an independent-particle absorption spectrum (r²SCAN, shifted to G0W0's gap) predicts that MgZnAl$_4$O$_8$ in R$\bar{3}$m (gap: G0W0, wavelength: 193, thickness: 500) has a theoretical blueshift of the optical absorption onset from the electronic band gap of 0.01 eV, an optical constant n at 193 nm of 1.78 and an optical birefringence at 193 nm of 0.002.
r²SCAN gives LiTi$_5$Sb$_3$ in P6$_3$/mcm a net magnetization of 0.07 μ_B/atom.
r²SCAN+rVV10 gives a (110)-oriented surface of Cd$_4$ZnBe$_3$S$_8$ in Pc a surface energy γ of 0.66 J/m².
rev-vdW-DF2 predicts that In$_2$Ti$_3$O$_7$ in P2$_1$/m has an E$_{form}$ of -2.61 eV atom⁻¹.